## Ru<sub>6</sub>CaP<sub>4</sub> (P-6m2, #187)
r²SCAN results
position of the reflectivity dip: 480 nm
reflectance at the dip minimum: 44 %

## Zn<sub>12</sub>Sm (I4/mmm, #139)
r²SCAN results
position of the reflectivity dip: 660 nm
reflectance at the dip minimum: 59 %

## Cu<sub>3</sub>Pd<sub>2</sub>Sr (P6/mmm, #191)
r²SCAN results
position of the reflectivity dip: 440 nm
reflectance at the dip minimum: 45 %

## PdZn3 (Pmmn)
r²SCAN results
position of the reflectivity dip: 440 nm
reflectance at the dip minimum: 40 %

## ScCuAu4 (P4/mmm)
r²SCAN results
position of the reflectivity dip: 390 nm
reflectance at the dip minimum: 43 %

## RuFeSi<sub>2</sub> (Pmma, #51)
r²SCAN results
position of the reflectivity dip: 730 nm
reflectance at the dip minimum: 42 %

## Y<sub>6</sub>SbP<sub>2</sub>Se<sub>3</sub> (C2/m, #12)
r²SCAN results
position of the reflectivity dip: 670 nm
reflectance at the dip minimum: 15 %

## GeP<sub>2</sub> (Pa-3, #205)
r²SCAN results
position of the reflectivity dip: 520 nm
reflectance at the dip minimum: 46 %

## Y2Au6Si3 (P-62m)
r²SCAN results
position of the reflectivity dip: 440 nm
reflectance at the dip minimum: 38 %

## IrMnO<sub>4</sub> (I4<sub>1</sub>md, #109)
r2SCAN+U results
position of the reflectivity dip: 650 nm
reflectance at the dip minimum: 22 %

## PdMgY (P-62m, #189)
r²SCAN results
position of the reflectivity dip: 410 nm
reflectance at the dip minimum: 40 %

## Fe3Co4Zn (P4/mmm)
r²SCAN results
position of the reflectivity dip: 490 nm
reflectance at the dip minimum: 54 %

## V<sub>3</sub>Nb<sub>2</sub>Si (R-3m, #166)
r²SCAN results
position of the reflectivity dip: 720 nm
reflectance at the dip minimum: 59 %

## Ga<sub>6</sub>ZrSc (P4/mmm, #123)
r²SCAN results
position of the reflectivity dip: 660 nm
reflectance at the dip minimum: 59 %

## AlZnTi<sub>4</sub>C<sub>2</sub> (P-6m2, #187)
r²SCAN results
position of the reflectivity dip: 530 nm
reflectance at the dip minimum: 40 %

## PtRhRe<sub>6</sub> (P-6m2, #187)
r²SCAN results
position of the reflectivity dip: 570 nm
reflectance at the dip minimum: 52 %

## InZn<sub>3</sub>La<sub>4</sub> (R-3m, #166)
r²SCAN results
position of the reflectivity dip: 400 nm
reflectance at the dip minimum: 50 %

## Mg<sub>4</sub>YCa<sub>3</sub> (P4/mmm, #123)
r²SCAN results
position of the reflectivity dip: 440 nm
reflectance at the dip minimum: 52 %

## TiSeS (P2<sub>1</sub>/m, #11)
r2SCAN+rVV10 results
position of the reflectivity dip: 470 nm
reflectance at the dip minimum: 25 %

## La4AgGa12 (Im-3m)
r²SCAN results
position of the reflectivity dip: 650 nm
reflectance at the dip minimum: 65 %

## ZnNiLa<sub>2</sub>C (P4/mmm, #123)
r²SCAN results
position of the reflectivity dip: 670 nm
reflectance at the dip minimum: 55 %

## Ba3Zn2Si2 (C2/m)
r²SCAN results
position of the reflectivity dip: 420 nm
reflectance at the dip minimum: 38 %

## AuPd<sub>2</sub>Ba<sub>4</sub> (I-42d, #122)
r²SCAN results
position of the reflectivity dip: 550 nm
reflectance at the dip minimum: 32 %

## CuRhZr<sub>4</sub> (I422, #97)
r²SCAN results
position of the reflectivity dip: 480 nm
reflectance at the dip minimum: 53 %

## Ga<sub>2</sub>InAgLa (I-4m2, #119)
r²SCAN results
position of the reflectivity dip: 690 nm
reflectance at the dip minimum: 52 %

## Pd2AgGa2 (P4/mbm)
r²SCAN results
position of the reflectivity dip: 660 nm
reflectance at the dip minimum: 47 %

## PtRuZrMg (F-43m, #216)
r²SCAN results
position of the reflectivity dip: 490 nm
reflectance at the dip minimum: 44 %

## NiAgCa<sub>2</sub>N<sub>2</sub> (Pmmm, #47)
r²SCAN results
position of the reflectivity dip: 520 nm
reflectance at the dip minimum: 26 %

## Y2Au4ZnGa3 (P-4m2)
r²SCAN results
position of the reflectivity dip: 400 nm
reflectance at the dip minimum: 40 %

## Ga<sub>2</sub>Mg<sub>2</sub>Ca<sub>2</sub>Sr (R-3m, #166)
r²SCAN results
position of the reflectivity dip: 420 nm
reflectance at the dip minimum: 48 %

## Y<sub>2</sub>PbO<sub>2</sub> (I4/mmm, #139)
r²SCAN results
position of the reflectivity dip: 520 nm
reflectance at the dip minimum: 10 %

## Al<sub>9</sub>Ca<sub>5</sub> (R-3m, #166)
r²SCAN results
position of the reflectivity dip: 700 nm
reflectance at the dip minimum: 55 %